First-principles data

Task: estimate the MACE-MPA-0 (machine-learned potential) result for AlNbZrC (P3̄m1).
Answer: lowest optical phonon frequency at Γ (imaginary shown as negative) 67.84 1/cm

Task: estimate the PET-MAD-S 1.6 (machine-learned potential) result for Ga₂ZnBa₈ (C2/m).
Answer: lowest optical phonon frequency at Γ (imaginary shown as negative) 26.78 1/cm

Q: What does PBEsol give for Nb₄TaSe₂S₂ (C2/m)?
A: The lowest optical phonon frequency at Γ (imaginary shown as negative) is 110.8 1/cm.

Q: What does PBEsol give for Ta11W (Cmmm)?
A: The lowest optical phonon frequency at Γ (imaginary shown as negative) is 88.07 1/cm.

Q: What does PET-OMat-S (machine-learned potential) give for Sn₄ZnRh₂ (R3̄m)?
A: The lowest optical phonon frequency at Γ (imaginary shown as negative) is 50.53 1/cm.

Q: What does PET-OMAD-S (machine-learned potential) give for VPdS2 (P-6m2)?
A: The lowest optical phonon frequency at Γ (imaginary shown as negative) is 100.0 1/cm.

Q: What does PBEsol give for Mn₅MoV₄ (P4/mmm)?
A: The lowest optical phonon frequency at Γ (imaginary shown as negative) is 75.33 1/cm.

Task: estimate the SevenNet-l3i5 (machine-learned potential) result for InCoIrHf (F4̄3m).
Answer: lowest optical phonon frequency at Γ (imaginary shown as negative) 55.74 1/cm

Q: What does PET-OMat-S (machine-learned potential) give for Ir₂LaGeP (P4/nmm)?
A: The lowest optical phonon frequency at Γ (imaginary shown as negative) is 62.45 1/cm.

Task: estimate the PET-OMat-S (machine-learned potential) result for BeNaP (P4/nmm).
Answer: lowest optical phonon frequency at Γ (imaginary shown as negative) 149.3 1/cm

Task: estimate the EAM (force field) result for Ni₈Co₃ (C2/m).
Answer: lowest optical phonon frequency at Γ (imaginary shown as negative) 108.2 1/cm

Task: estimate the MACE-MPA-0 (machine-learned potential) result for Ag₂Pt₃ (I4/mmm).
Answer: lowest optical phonon frequency at Γ (imaginary shown as negative) 55.35 1/cm

Task: estimate the PET-MAD-S 1.6 (machine-learned potential) result for TiInAgS₃ (Cmcm).
Answer: lowest optical phonon frequency at Γ (imaginary shown as negative) 20.06 1/cm

Task: estimate the MACE-MPA-0 (machine-learned potential) result for Co₃Hf₂Si₄ (P2₁/c).
Answer: lowest optical phonon frequency at Γ (imaginary shown as negative) 90.72 1/cm

Q: What does PBEsol give for BiSn₄Te₅ (I4/m)?
A: The lowest optical phonon frequency at Γ (imaginary shown as negative) is 31.28 1/cm.

Q: What does PET-OMAD-S (machine-learned potential) give for Ir4PtAl5 (P4/mmm) (remark: doubtful: it relaxed to a cell whose proportions differ from the given one's by over 8%)?
A: The lowest optical phonon frequency at Γ (imaginary shown as negative) is 61.41 1/cm.

Task: estimate the SevenNet-0 (machine-learned potential) result for Hf3PtAl3Ge2 (P-62m).
Answer: lowest optical phonon frequency at Γ (imaginary shown as negative) 55.21 1/cm

Task: estimate the MACE-MPA-0 (machine-learned potential) result for Ni₇Fe₅ (C2/m).
Answer: lowest optical phonon frequency at Γ (imaginary shown as negative) 136.7 1/cm

Q: What does SevenNet-0 (machine-learned potential) give for In₂Sr₂O₅ (C2/m)?
A: The lowest optical phonon frequency at Γ (imaginary shown as negative) is 96.22 1/cm.

Q: What does PET-OMat-S (machine-learned potential) give for CuNiSc (Cmcm)?
A: The lowest optical phonon frequency at Γ (imaginary shown as negative) is 105.0 1/cm.

Q: What does EAM (force field) give for Mg3Au2Ag2 (R-3m)?
A: The lowest optical phonon frequency at Γ (imaginary shown as negative) is 59.14 1/cm.

Q: What does EAM (force field) give for Al₃CuPt₄ (Fmmm) (remark: doubtful: it relaxed to a cell whose proportions differ from the given one's by over 8%)?
A: The lowest optical phonon frequency at Γ (imaginary shown as negative) is 67.75 1/cm.

Task: estimate the PBEsol result for ZnRu₄Hf₅ (P4/mmm).
Answer: lowest optical phonon frequency at Γ (imaginary shown as negative) 49.36 1/cm

Task: estimate the PBEsol result for AgNa₂Cl₃ (I4/mmm).
Answer: lowest optical phonon frequency at Γ (imaginary shown as negative) 40.59 1/cm, relative permittivity ε_r (electronic contribution, averaged over directions) 3.406, directionally averaged long-wavelength refractive index 1.846 and signed birefringence (n_ε − n_ω) -0.062

Q: What does PET-OMat-S (machine-learned potential) give for Fe3PdNi6 (P21/m)?
A: The lowest optical phonon frequency at Γ (imaginary shown as negative) is 94.31 1/cm.

Task: estimate the PET-MAD-S 1.6+D3(BJ) (machine-learned potential) result for Sn₃HfS₅Se₃ (Pm).
Answer: lowest optical phonon frequency at Γ (imaginary shown as negative) 40.92 1/cm

Q: What does PET-OMat-S (machine-learned potential) give for MgScPt (P-62m)?
A: The lowest optical phonon frequency at Γ (imaginary shown as negative) is 64.95 1/cm.

Task: estimate the r2SCAN result for Mn₄HfP₂ (P4₂/mnm).
Answer: lowest optical phonon frequency at Γ (imaginary shown as negative) 87.42 1/cm

Q: What does PET-OMat-S (machine-learned potential) give for Co₃Rh (Pm3̄m)?
A: The lowest optical phonon frequency at Γ (imaginary shown as negative) is 125.5 1/cm.

Q: What does MACE-MPA-0 (machine-learned potential) give for CrMn2Si (P4/mmm)?
A: The lowest optical phonon frequency at Γ (imaginary shown as negative) is 147.1 1/cm.

Q: What does PBEsol give for CoZrHfAs (P2₁/m)?
A: The lowest optical phonon frequency at Γ (imaginary shown as negative) is 96.63 1/cm.

Task: estimate the PBEsol result for CuNi₃Y₂ (P6₃/mmc).
Answer: lowest optical phonon frequency at Γ (imaginary shown as negative) 77.54 1/cm